DFT results

Within HSE06 ΔSCF on r2SCAN+rVV10 geometries, a Ta atom (in C10H31N5Ta; bonded to 5 N, and to O of the surface) of reacted Ta(NMe2)5 (turned into C10H31N5Ta (with H from the slab, on O)) on amorphous Al2O3 with 7.2 OH per nm² (coverage 0.45 per nm²) (remark: not checked against measurements; one small patch, and a learned potential made the glass; the surface is metastable, as it has a lower form; other products may be lower; less sure for a transition metal in a compound) is found to have a core-level Ta 4f7/2 binding-energy shift (relative to Ta bonded to 5 N in gaseous Ta(NMe2)5) of 0.50 eV. The reaction MoO2Cl2 → MoO2Cl* + Cl* at a full inhibitor layer of aniline (bound by aniline → aniline*; 1.8 per nm²), less one molecule per cell, on Pt(111) (clean surface) (in-plane cell area 1.67 nm²) was studied in r2SCAN+rVV10, where its net Bader charge of the reacting Mo atom at the TS equals 2.21 e and its net Bader charge of the reacting Cl atom at the TS equals -0.45 e. Ca on Zr's site in ZrO2 [Pca21] was studied in r²SCAN, where its calcium Bader net charge at a total defect charge of 0 equals 1.56 e and its calcium Bader net charge at a total defect charge of -2 equals 1.58 e. Within DD-RSH-CAM, a substitutional Pd impurity (Pd_{C}) in diamond (carbon) is found to have a nearest-neighbor Pd-C distance (charge state -1) of 1.86 Å, a Pd displacement from the ideal lattice site, charge state -1 of 0.00 Å, a nearest-neighbor Pd-C distance (charge state -2) of 1.86 Å and a Pd displacement from the ideal lattice site, charge state -2 of 0.13 Å. Within PBE0-D3(BJ)//ωB97X-D3(BJ), cleavage of the VO(OH)2–OH bond in gas-phase VO(OH)3 (remark: not checked against measurements) is found to have a bond dissociation energy (BDE) at 0 K of 3.91 eV. Within DFT-LDA, polar orthorhombic ZrO2 (space group 29) with cation-site La at 6.25% and compensating O vacancies on 1.56% of the O sublattice (biaxially strained (-2%) (001) film, one Zr30La2O63 special quasi-random supercell, monodomain state, direction 1 the long axis and direction 3 the polar axis, with P measured from fluorite) (remark: not checked against measurements) is found to have an elastic stiffness coefficient c44 (Voigt notation) of 82 GPa, an elastic stiffness coefficient c55 (Voigt notation) of 86 GPa and an elastic stiffness coefficient c66 (Voigt notation) of 124 GPa. neopentane adsorbed on α-cristobalite SiO2(101) with 4.9 single silanols per nm² (non-dissociative adsorption, θ = 0.61 nm⁻²) was studied in RPBE-D3//r2SCAN+rVV10 (remark: the same calculation in r2SCAN+rVV10 missed its lab check), where its E_ads (negative for stable adsorption) equals -0.33 eV. A vacancy of Si in β-Si3N4 [P63/m] (charge -1, spin 1/2, about C1 symmetry) was studied in HSE, where its summed spin population Σρ(N) equals 0.98 electrons and its summed spin population Σρ(Si) equals 0.02 electrons. CH3CNCH3* on the Si-terminated RhSi(011) surface (MnP structure type, axes b < a < c) was studied in rev-vdW-DF2, where its shortest adsorbate-to-substrate C–Rh bond distance equals 2.03 Å, its shortest adsorbate-to-substrate N–Si bond distance equals 1.83 Å, its internal C-C bond length of the adsorbate equals 1.50 Å and its max. C-N bond length (adsorbate) equals 1.46 Å. HfCl4/Cl/Si0.5Ge0.5(100)-(2×1) with 1 ML Cl, i.e. one Cl per surface dimer atom (non-dissociative adsorption, θ = 0.82 nm⁻²) was studied in rev-vdW-DF2//r2SCAN+rVV10 (remark: not checked against measurements; one random arrangement of the alloy), where its E_ads (negative for stable adsorption) equals -0.30 eV. the reaction SiH3N(CH3)2* → SiH2N(CH3)2* + H* on Ni-terminated δ-Ni2Si(100) (axes b < a < c) precovered with 1.3 iPr-amd per nm² (1.57 nm² cell, iPr-amd: N,N'-diisopropylacetamidinate) was studied in harmonic transition-state theory on RPBE//rev-vdW-DF2 (remark: the surface itself rearranges; the layer rearranges into a higher form than its reference, and a lower one may exist; may be too fast, as any rise to the separated fragments isn't counted), where its log10(kf/s⁻¹) at 200 °C equals 7.7, its log10(kf/s⁻¹) at 300 °C equals 8.4 and its log10(kf/s⁻¹) at 400 °C equals 9.0. Within r2SCAN + T-matrix and Boltzmann transport, Sb substituting for In (Sb_{In}) in indium gallium zinc oxide [R3m] (modeled as ordered, 1 x 10^20 defects per cm^3 of charge +2, ignoring phonon scattering by free carriers, mean over all directions) (remark: this method missed its lab check on dopants that give free carriers; the defect's scattering is probably a little low; the real, disordered material conducts heat much less well) is found to have a κ_lat at room temperature with boundary scattering (L = 20 nm) of 5.28 W m-1 K-1, a κ_lat at room temperature with boundary scattering (L = 100 nm) of 9.29 W m-1 K-1 and a κ_lat at room temperature with boundary scattering (L = 1000 nm) of 15.8 W m-1 K-1.